{"formula": "4H-SiC", "case": "magnesium-on-silicon substitution neighboring a silicon-site vacancy (MgSi–VSi), both on k sites of Si, spin moment 1 μB in charge state +1 and 0 μB in charge state 0", "xc": "r2SCAN meta-GGA", "remark": "the spin is unsure; may be a broken-symmetry spin state; the same atoms are lower as another defect; such values missed their lab check", "spectral width of the emission at T = 0 K (e⁻ capture, initial q = +1) [eV]": 0.37}
{"formula": "Si(100)-(2×1), with one OH and one H on each dimer, and every OH on the same side of the row", "case": "band of the O-H stretch of OH bonded to Si (one mode per cell) at the reacting site after the step O-H* + O-MoO2Cl* → (O)2MoO2* + HCl (earlier: MoO2Cl2 binds at O-H and loses Cl as HCl), 1.2 nm² cell", "xc": "DFT (PBEsol)", "remark": "not checked against measurements; the product may have lower forms; rough, from few k-points", "integrated IR absorption intensity per cell, summed over both in-plane polarisations [km/mol]": 9.9}
{"formula": "amorphous GaZnO_x (Ga/Zn = 1/1)", "case": "O atom (bonded to 2 Ga and 1 Zn; 2.62 Å from the defect) at interstitial H (charge -1; as a hydroxyl; nearest metals Ga at 2.5 Å, Ga at 2.6 Å, Zn at 2.6 Å, Zn at 2.9 Å and Zn at 3.4 Å)", "xc": "LAK on r2SCAN geometries", "remark": "such values missed their lab check; a learned potential made the glass; metals trap two of the electrons; includes a lasting rearrangement of the glass", "NQCC C_Q for ¹⁷O [MHz]": 5.52}
{"formula": "W", "sg": "Im-3m", "case": "solute In on the (110) surface, unreconstructed, with the step along [1-11], on the vicinal (5 4 -1) surface with terraces 11.6 Å wide, one In per 8.2 Å of step, with In in place of a top-layer W atom in the terrace's middle", "xc": "DFT (PBEsol)", "height h above the ideal (unrelaxed) terrace [angstrom]": 0.65, "shortest In-W interatomic distance [angstrom]": 2.87}
{"formula": "reaction Rh(MeCp)(chd)* → Rh(cyclo[CH2CHCHCHCHCH])(MeCp)* + H* on Rh(211) precovered with 11.2 H per nm²", "case": "1.78 nm² cell, chd: 1,3-cyclohexadiene", "xc": "RPBE//rev-vdW-DF2", "remark": "the barrier may be too low, as DFT didn't follow the whole path; DFT didn't follow the whole path", "transition-state level on the energy profile, with the gas-phase reactant as zero [eV]": 1.36}
{"formula": "In-Ga-Zn oxide (amorphous, 3:2:1 metal atomic ratio)", "case": "Ga atom (neighbours O at 1.82, 1.83 and 1.90 Å; H at 1.57 Å; nearest metal In at 3.19 Å; 1.57 Å from the defect) at an O vacancy holding one H (charge -1; as H on metal; the missing O was bonded to 1 In and 2 Ga; nearest metals Ga at 1.8 Å, In at 2.4 Å, Ga at 2.8 Å, In at 3.4 Å and Ga at 3.5 Å)", "xc": "r2SCAN meta-GGA", "remark": "such values missed their lab check; a learned potential made the glass; it may ionize in a larger cell; metals trap two of the electrons, and in HSE06 such forms are almost never as stable as charge +1", "⁷¹Ga quadrupole coupling constant (C_Q) [MHz]": 16.9, "η (EFG)": 0.62}
{"formula": "OH-covered monoclinic HfO2(-111) (2.3 terminal OH nm⁻², 2.3 bridging OH nm⁻²)", "case": "band of the skeletal bend at C bonded to C and three F (mixed with the symmetric C-F stretch of CF bonded to C and two F; skeletal bend at C bonded to C and two O; the highest in wavenumber of 4 such; one mode per cell) at the reacting site after the step OH* + CF3COOH → O2CCF3* + H2O, simulation cell of 1.3 nm²", "xc": "DFT (PBEsol)", "remark": "not checked against measurements; the product may have lower forms", "infrared intensity per cell for polarization perpendicular to the surface [km/mol]": 32}
{"formula": "dissociation of Ni(CH3N(CH2)CH2CH2N(CH3)CH3)* into Ni* and CH3N(CH2)CH2CH2N(CH3)CH3* on Al-terminated Ni2Al3(10-11)", "xc": "RPBE//rev-vdW-DF2", "remark": "the surface itself rearranges", "intrinsic activation energy of the surface step, from the adsorbed reactant [eV]": 1.20}
{"formula": "first transition structure for solution-phase (water) acid hydrolysis of the Si–N linkage of SiF3–N(SiH3)2, a silicon nitride cluster model, with H3O⁺", "case": "6 further explicit waters, etchant at 1 mol/L, associative path; at this point: Si-O forms", "xc": "ωB97M-V/SMD//B3LYP-D4", "WBI of the Si–N bond to the leaving group": 0.80, "net atomic charge of the silicon centre from intrinsic atomic orbitals [e]": 2.01, "IAO charge on the leaving N [e]": -1.35, "Wiberg bond order of the Si–O bond being formed": 0.20}
{"formula": "cubic Y2O3", "sg": "Ia-3", "case": "fluorine-on-oxygen substitution neighboring an interstitial hydrogen atom (F_O–H_i), charge 0, C1 symmetry, local vibrational mode: the 3rd highest of 3", "xc": "RPBE at r2SCAN's lattice", "harmonic wavenumber for a supercell of 80 lattice sites with single-k-point sampling [cm-1]": 947}
{"formula": "reaction Si2H6* → 2 SiH3* on Si-terminated tetragonal MoSi2(112) precovered with 2.4 (CH3)3CN per nm²", "case": "A = 1.65 nm²", "xc": "rev-vdW-DF2", "remark": "this method missed its lab check on clean surfaces' barriers; the clean surface's cell may differ in width", "ETS(covered) − ETS(clean), both relative to the gas phase [eV]": 0.79}
{"formula": "Ge(100)-(2×1) with every dimer capped by one OH and one H, the OH groups aligned on one side of the row", "case": "N atom (in C6H18N3Sn; bonded to 2 C and Sn; one of 3 alike) of the adsorbed product of the step O-H* + Sn(NMe2)4 → O-Sn(NMe2)3* + HNMe2, surface concentration Γ = 0.78 nm⁻²", "xc": "r2SCAN+rVV10", "remark": "the product may have lower forms", "d_N-C [angstrom]": 1.45, "d_N-Sn [angstrom]": 2.00, "height h above the top non-H atom of the adsorbate-free slab [angstrom]": 2.4}
{"formula": "silanol-terminated SiO2(101) in the α-cristobalite structure, αOH = 4.9 OH/nm² (single silanols only)", "case": "reaction O-Ga(NMe2)2* + H → O-Ga(NMe2)* + HNMe2 (ligand's removal by a hydrogen atom; following O-H* + Ga(NMe2)3 → O-Ga(NMe2)2* + HNMe2; the grafted Ga is bonded to one O and one OH of the surface), surface supercell of 1.63 nm²", "xc": "transition-state theory on RPBE//r2SCAN+rVV10", "remark": "not checked against measurements; the saddle may be that of another motion", "lg(r/s⁻¹) per free surface site, gas → TS, 1 Torr, 100 °C": 2.6, "lg(r/s⁻¹) per free surface site, gas → TS, 1 Torr, 200 °C": 3.2, "lg(r/s⁻¹) per free surface site, gas → TS, 1 Torr, 300 °C": 3.6, "lg(r/s⁻¹) per free surface site, gas → TS, 1 Torr, 400 °C": 3.8}
{"formula": "In-Ga-Zn oxide (amorphous, 3:1:2 metal atomic ratio)", "case": "In atom (bonded to 6 O; 3.12 Å from the defect) at an O vacancy with one H 3.6 Å away (charge -1; as H on metal; the missing O was bonded to 3 In and 1 Ga; the metals nearest to the vacant site are Zn at 1.5 Å, Ga at 1.6 Å, In at 2.5 Å, Zn at 2.8 Å and Zn at 3.5 Å)", "xc": "r2SCAN meta-GGA", "remark": "such values missed their lab check, which had only other elements; a learned potential made the glass; it may ionize in a larger cell; metals trap two of the electrons, and in HSE06 such forms are almost never as stable as charge +1", "quadrupole coupling constant C_Q of ¹¹⁵In [MHz]": 127, "η (EFG)": 0.73}
{"formula": "amorphous Ga-Zn oxide (Ga:Zn = 1:5)", "case": "Zn atom (bonded to 4 O; 3.90 Å from the defect) at interstitial H (charge -1; as H on metal; nearest metals Zn at 1.6 Å, Ga at 2.6 Å, Zn at 2.7 Å, Zn at 3.0 Å and Ga at 3.0 Å)", "xc": "LAK on r2SCAN geometries", "remark": "such values missed their lab check; a learned potential made the glass; usually not the lowest form at this charge; includes a lasting rearrangement of the glass", "C_Q(⁶⁷Zn) [MHz]": 14.1}
{"formula": "In-Ga-Zn oxide (amorphous, 2:3:1 metal atomic ratio)", "case": "O atom (bonded to 1 In, 1 Ga and 1 Zn; 3.11 Å from the defect) at an O vacancy holding two H (charge 0; as two H on metals; the missing O was bonded to 1 In, 2 Ga and 1 Zn; nearest metals Ga at 2.0 Å, Ga at 2.2 Å, In at 2.3 Å, Zn at 2.8 Å and Ga at 3.4 Å)", "xc": "r2SCAN meta-GGA", "remark": "not checked against measurements; a learned potential made the glass; with the core hole its sign may differ", "O 1s XPS binding energy shift (initial-state approximation) referenced to the mean of all O sites in the defect-free film [eV]": -0.43, "initial-state O 1s core-level binding energy shift relative to the same atom in the defect-free structure [eV]": 0.12}
{"formula": "α-Al2O3", "sg": "R-3c", "case": "Hf on Al's site next to interstitial O, charge -1, C1 symmetry, local vibrational mode: the 2nd highest of 3, mostly of atoms other than the defect's O", "xc": "PBEsol at r2SCAN's lattice", "remark": "its lab check passed, but had no case like this", "harmonic wavenumber for a supercell of 80 lattice sites with single-k-point sampling [cm-1]": 930}
{"formula": "wurtzite GaN", "sg": "P63mc", "case": "phosphorus-on-nitrogen substitution neighboring a sulfur-on-nitrogen substitution (PN–SN), charge +1, C1 symmetry, local vibrational mode: the 2nd highest of 3, in a phonon gap", "xc": "r2SCAN meta-GGA", "remark": "its lab check passed, but had no case like this", "harmonic vibrational frequency [cm-1]": 483}
{"formula": "OH⁻-mediated Si–N bond breaking in the SiF3-NHSi(NH2)3 cluster model of silicon nitride in water", "case": "1 M etchant, 3 more waters treated explicitly, associative channel", "xc": "ωB97M-V/SMD//B3LYP-D4", "remark": "this method missed its lab check; ωB97M-V's Si-N barriers are far below those from measured etch rates", "gas-phase electronic term ΔE‡_gas of the Gibbs energy of activation at 25 °C [kJ/mol]": 84.8, "continuum solvation contribution to the Gibbs energy of activation at 25 °C [kJ/mol]": -16.0, "zero-point energy contribution to the Gibbs free energy of activation at 25 °C [kJ/mol]": -11.2, "thermal enthalpy component of the free energy barrier at 25 °C [kJ/mol]": -3.2, "contribution of the entropy of activation to ΔG‡ at 25 °C (−TΔS‡) [kJ/mol]": 9.3}
{"formula": "SiO2 (nitrided) on SiC (4H polytype, polar planes)", "case": "C atom (bonded to 1 H at 1.09 Å, 1 C at 1.70 Å and 2 Si at 1.85 Å; 4.1 Å from the defect's centre; 0.1 Å into the amorphous SiO2 from the interface at the Si face (0001) of 4H-SiC) at an O vacancy with added 2 H (charge +2; 1.3 Å into the amorphous SiO2 from the interface at the Si face (0001) of 4H-SiC) in a stack", "xc": "HSE06 hybrid DFT", "remark": "one small model of the interface", "ground-state IAO charge of C [e]": -0.63}
{"formula": "gas-phase dissociative ionization e⁻ + SbMe2(NHtBu) → SbMe2⁺ + NHtBu + 2 e⁻", "xc": "r2SCAN-D4//ωB97X-D3(BJ)", "remark": "not checked against measurements", "reaction threshold energy from thermochemistry at 0 K [eV]": 9.93}
{"formula": "indium aluminum arsenide (InAl3As4)", "sg": "P-43m", "case": "tellurium-on-arsenic substitution (TeAs), ordered phase of the alloy", "xc": "DD-RSH-CAM", "distance between Te and its nearest neighbor Al in the -1 charge state [angstrom]": 2.66, "tellurium displacement from the lattice site in the -1 charge state [angstrom]": 0.33}
{"formula": "In(OH)2(H2O)–OGa(OH)2(H2O) in an aqueous environment", "case": "bond at the dash intact, prior to any attack", "xc": "B3LYP-D4/C-PCM", "d(In–O) for the bond to the leaving group [angstrom]": 2.148}
{"formula": "cubic In2O3", "case": "molybdenum-on-indium substitution neighboring an interstitial fluorine atom (Mo_In–F_i), charge 0, spin 1, on the In site with 6 O at a mean 2.19 Å, about C1 symmetry, nucleus: F with 1 Mo at 2.07 Å, 2 In at 2.23 to 2.31 Å and 2 O at 2.33 to 2.37 Å, part of the defect, 2.07 Å from the atom with the most spin", "xc": "HSE06 hybrid DFT", "remark": "in a test radical the isotropic part was over 25% off the all-electron value", "¹⁹F principal hyperfine coupling constant (smallest in magnitude) [MHz]": -1.06, "middle-magnitude ¹⁹F HFC tensor principal component [MHz]": -14.7, "largest-magnitude principal value of the ¹⁹F hyperfine tensor [MHz]": 30.1, "core-polarisation correction to a_iso(¹⁹F) [MHz]": -1.27}
{"formula": "baddeleyite (ZrO2)", "case": "aluminum-on-zirconium substitution neighboring an aluminum-on-zirconium substitution (AlZr–AlZr), charge -1, spin 1/2, about C1 symmetry, nucleus: O with 1 Al at 1.84 Å and 2 Zr at 2.19 to 2.23 Å, 2.4 Å from the atom with the most spin", "xc": "PBEsol on HSE06 geometries", "remark": "this charge is never the stable one", "isotropic hyperfine parameter a for ¹⁷O [MHz]": -30.7, "electron–nuclear dipolar coupling constant T for ¹⁷O (A∥ = A_iso + 2T) [MHz]": -37.9, "electric quadrupole interaction constant eQV_zz/h of O-17 [MHz]": -2.76, "local spin population from Voronoi analysis [electrons]": 0.243}
{"formula": "reaction Al(CH3CH(CH2)CH3)3* → Al(CH3CH(CH2)CH3)2* + CH3CH(CH2)CH3* on Al/Ni-terminated NiAl(110) precovered with 2.4 Me-amd per nm²", "case": "1.64 nm² cell, Me-amd: N,N'-dimethylacetamidinate", "xc": "harmonic transition-state theory on RPBE//rev-vdW-DF2", "remark": "the layer rearranges into a higher form than its reference, and a lower one may exist; any barrier to entering the layer is left out; may be too fast, as any rise to the separated fragments isn't counted", "log10(reaction probability per collision from the gas) at 300 °C, site blocking by the layer ignored": -48.8}
{"formula": "twofold-coordinated N with a dangling bond (bonded to two Si) near Si3N4/GaN interfaces on polar GaN faces", "case": "2.7 Å inside the a-Si3N4 layer, measured from interface 1 with the Ga-face (0001) of GaN", "xc": "TASK", "remark": "one site in one model; the glass itself may hold the carrier; the carrier is trapped on other atoms nearby; the same calculation in HSE06 missed its lab check", "0/-1 trap level above the GaN valence band edge [eV]": 0.67}
{"formula": "H stripping from SiHOC(CH3)(CHC(CH3)(O))* to SiOC(CH3)(CHC(CH3)(O))* + H* on ScSi(010) with Sc/Si termination (axes c < a < b)", "xc": "rev-vdW-DF2", "remark": "the barrier may be too low, as DFT didn't follow the whole path", "Si-H separation at the saddle point for the dissociating bond [angstrom]": 2.44, "ν_imag of the transition state (magnitude, slab frozen) [cm-1]": 525, "net atomic Bader charges summed over the adsorbate in the transition state [e]": -2.21, "ZPVE correction to the forward barrier height [eV]": -0.10}
{"formula": "Ru", "sg": "P63/mmc", "case": "ordered alloy with Mo on 1 of 16 Ru sites, neutral Ru15Mo supercell, space group P-6m2, uniaxial tension along [0001], all other stress components relaxed", "xc": "RPBE", "remark": "not checked against measurements; earlier instabilities weren't tested; the pure host has one before its peak", "theoretical tensile strength, taken at the first true-stress peak [GPa]": 39.2, "engineering tensile strain at peak stress [%]": 11.2}
{"formula": "amorphous In-Ga-Zn oxide (In:Ga:Zn = 1:3:6)", "case": "O atom (bonded to 3 Zn; 3.17 Å from the defect) at interstitial H (charge +1; as a hydroxyl; nearest metals Ga at 2.5 Å, Zn at 2.6 Å, In at 3.0 Å, Zn at 3.0 Å and Zn at 3.1 Å)", "xc": "HSE06 on r2SCAN geometries", "remark": "such values missed their lab check; a learned potential made the glass; the sign means little, as η is near 1", "NQCC C_Q for ¹⁷O [MHz]": 2.08}
{"formula": "bare rutile SnO2(110)", "case": "reaction Sn* + 2 B(CH3)3(g) → [2 B in Sn's place, with 2 CH3 adsorbed]* + Sn(CH3)4(g) at a top Sn atom (originally bonded to 5 O), 1.29 nm² cell", "xc": "RPBE//r2SCAN+rVV10", "remark": "not checked against measurements; a state may be metastable; sensitive to the slab's thickness", "conversion-step reaction energy (negative = exothermic) [eV]": -2.40}
{"formula": "AlN(10-10) terminated by one F per surface Al atom and one H per surface N atom", "case": "recoil ejection of N from the surface, N atom 2.47 Å below the topmost atom, with 4 N-Al bonds to the surface, recoil along the outward surface normal, 0.93 nm² cell, 0 K", "xc": "RPBE on r2SCAN geometries", "remark": "not checked against measurements", "ΔE for removal of neutral N to infinity (all atoms frozen) [eV]": 10.91}